Calculated properties

crystal, space group, theory, mass density [g cm⁻³], energy above the lowest-energy combination of other phases [meV atom⁻¹]
Ca3NiTi8F40, "Cm, #8", PBE0, 2.66, 36
ScSbO4, "Cmmm, #65", DFT (r2SCAN), 5.39, -82